We ran PET-OMat-S (machine-learned potential) on Co₆W (space group I4/mmm) and found that its bulk modulus is 208 GPa.
We ran PET-OMat-S (machine-learned potential) on Sn₄CSi₃ (space group Pmm2) and found that its bulk modulus is 62 GPa.
When Co₆RuFeSi₈ (space group R3) is calculated with SevenNet-l3i5 (machine-learned potential), the bulk modulus is 200 GPa.
When Cu2GaScO4 (space group P-3m1) is calculated with DFT-PBEsol, the bulk modulus is 154 GPa.
When Rb₄Br₃Cl (space group Im3̄m) is calculated with DFT-PBEsol, the bulk modulus is 18 GPa.
We ran PET-OMat-S (machine-learned potential) on LiCrTe2 (space group P-3m1) and found that its bulk modulus is 43 GPa.
When SnCd₄SiO₈ (space group F4̄3m) is calculated with SevenNet-0+D3(BJ) (machine-learned potential), the bulk modulus is 136 GPa.
When ReFeB8 (space group C2/m) is calculated with PET-OMat-S (machine-learned potential), the bulk modulus is 269 GPa.
We ran PET-OMAD-S (machine-learned potential) on AgPt (space group P4/mmm) and found that its bulk modulus is 181 GPa.
We ran PBE+D3(BJ) on MoSeTe (space group P6̄m2) and found that its bulk modulus is 52 GPa.
We ran DFT-PBE on PtSe (space group Fm3̄m) (same cell size and shape as PdSe) and found that its bulk modulus is 128 GPa.
When Ag2Cu2SeTe (space group P4mm) is calculated with DFT-PBEsol, the bulk modulus is 85 GPa.
We ran DFT-PBE on 3C-Ag and found that its bulk modulus is 91 GPa. In experiments on it, the bulk modulus is 105 GPa.
We ran PET-OMat-S+D3(BJ) (machine-learned potential) on Ga₂Sb₂S₃Te₃ (space group Cm) and found that its bulk modulus is 25 GPa.
When Zn₂Nb (space group Fd3̄m) is calculated with MACE-MPA-0 (machine-learned potential), the bulk modulus is 148 GPa.
We ran DFT-PBE on ScBN₂ (space group P4/mmm) and found that its bulk modulus is 200 GPa.